DFT results

PBEsol on rescaled r2SCAN geometries predicts that a free-standing 0.84 nm thick (10-10) film of MoP (P-6m2) (6 atomic layers, unlike faces with the top one P-terminated, with 9.7 H atoms/nm² adsorbed in an ordered layer on the top face, 300 K, current along [0001]) (remark: not checked against measurements) has a ballistic electrical conductance per unit width with a rigid -0.2 eV shift of the Fermi level of 6.96 G₀/nm, a ballistic electrical conductance per unit width with a rigid -0.1 eV shift of the Fermi level of 8.11 G₀/nm, a ballistic electrical conductance per unit width with a rigid +0.1 eV shift of the Fermi level of 7.29 G₀/nm and a ballistic electrical conductance per unit width with a rigid +0.2 eV shift of the Fermi level of 6.12 G₀/nm.